Calculated properties

crystal	space group	theory	result
LuFe4Sn	F-43m, cubic	r²SCAN	E_form -0.08 eV/atom
LiV2O4	C2/m, monoclinic	r2SCAN+U	largest local moment 1.33 Bohr magnetons; μ_0M_s 0.48 T; E(lowest non-FM order) − E(FM) 25 meV per magnetic atom